With DFT-r2SCAN, we obtain for Al2 Pd4 Sc1 Y1 (P-6m2, #187) an average Y Bader charge of 1.77 e, an average Sc Bader charge of 1.66 e, an average Pd Bader charge of -1.62 e and an average Al Bader charge of 1.52 e.

Calculations on Sb5 Se1 Y6 (C2/m, #12) with r2SCAN+rVV10 yield an average Y Bader charge of 1.74 e, an average Sb Bader charge of -1.79 e and an average Se Bader charge of -1.51 e.

Calculations on La2CuGa3 (Fmmm) with DFT-r2SCAN yield an average La Bader charge of 1.48 e, an average Cu Bader charge of -0.61 e and an average Ga Bader charge of -0.78 e.

Calculations on Fe1 Na3 O4 (P2/c, #13) with r2SCAN+U yield an average Na Bader charge of 0.86 e, an average Fe Bader charge of 1.96 e and an average O Bader charge of -1.14 e.

With DFT-r2SCAN, we obtain for Ge1 Na2 O1 S2 (Cmc21, #36) an average Na Bader charge of 0.87 e, an average Ge Bader charge of 1.90 e, an average O Bader charge of -1.33 e and an average S Bader charge of -1.15 e.

Calculations on Au1 Pb3 (I-42m, #121) with DFT-r2SCAN yield an average Au Bader charge of -0.78 e and an average Pb Bader charge of 0.26 e.

Calculations on Mg2PdCuGe2 (Ibam) with DFT-r2SCAN yield an average Mg Bader charge of 1.59 e, an average Pd Bader charge of -0.88 e, an average Cu Bader charge of -0.28 e and an average Ge Bader charge of -1.02 e.

With r2SCAN+rVV10, we obtain for Ag1 Au1 Br6 Rb1 (P1, #1) an average Rb Bader charge of 0.86 e, an average Ag Bader charge of 0.62 e, an average Au Bader charge of 0.55 e and an average Br Bader charge of -0.34 e.

With DFT-r2SCAN, we obtain for Ru3 Y4 (I-43m, #217) an average Y Bader charge of 1.43 e and an average Ru Bader charge of -1.90 e.

Calculations on Ga1 Ni2 O7 Sr2 Y1 (Ima2, #46) with r2SCAN+U yield an average Sr Bader charge of 1.60 e, an average Y Bader charge of 2.23 e, an average Ni Bader charge of 1.22 e, an average Ga Bader charge of 1.87 e and an average O Bader charge of -1.39 e.

With DFT-r2SCAN, we obtain for Ga3 Ni5 (Pbam, #55) an average Ni Bader charge of -0.22 e and an average Ga Bader charge of 0.37 e.

Calculations on Au4 Sn4 Zr3 (I-42m, #121) with DFT-r2SCAN yield an average Zr Bader charge of 1.71 e, an average Au Bader charge of -1.47 e and an average Sn Bader charge of 0.19 e.